Calculated properties

At the MACE-MPA-0 (machine-learned potential) level, RuNi in R-3m shows a volume of 12.6 Å3/atom.